monoclinic K$_3$Al$_2$As$_3$ (space group P2$_1$/m) by r2SCAN and r2SCAN+rVV10 -> static dielectric constant 11.3